Simulation summary

CdMg3Te4 (space group P-43m), substitutional lithium impurity at the cadmium site, ordered alloy
functional: HSE06 hybrid DFT
shortest Li–Te bond length, q = +1: 2.61 Å
off-center displacement of Li (charge state +1): 0.53 Å

amorphous indium-zinc oxide (1:2 In:Zn), Zn atom (neighbours O at 1.88, 1.99 and 2.00 Å; H at 1.68 Å; nearest metal Zn at 2.80 Å; 1.68 Å from the defect) at an O vacancy with two H 4.3 Å away (charge 0; as two H on metals; the missing O was bonded to 4 In; the metals nearest to the vacant site are In at 2.2 Å, In at 2.7 Å, In at 2.7 Å, In at 2.9 Å and Zn at 3.0 Å)
functional: HSE06 on r²SCAN geometries
remark: such values missed their lab check; a learned potential made the glass; includes a lasting rearrangement of the glass
⁶⁷Zn quadrupolar coupling constant C_Q: -11.4 MHz
electric field gradient asymmetry parameter: 0.84

α-cristobalite SiO2(101) terminated by 4.9 non-geminal single silanol groups per nm², reaction O-SiMe3* + OH → O-SiMe2(OH)* + Me (ligand's substitution by a radical; following O-H* + SiMe3(NMe2) → O-SiMe3* + HNMe2; the grafted Si is bonded to one O of the surface), slab model with a 1.63 nm² lateral cell
functional: RPBE//r²SCAN+rVV10
remark: not checked against measurements; a barrierless path may exist; other bonds change too
ΔE‡ (from an intermediate): 1.19 eV

MoO2I2 adsorbed on Mo(110) with a precoverage of 10.7 CO nm⁻², slab area 1.12 × 10⁻¹⁴ cm² per cell
functional: rev-vdW-DF2
remark: the layer rearranges into a higher form than its reference, and a lower one may exist
q_Bader(ads): -1.18 e
adsorption-induced work function change: -0.20 eV
highest unscaled harmonic adsorbate frequency ω_max: 537 cm-1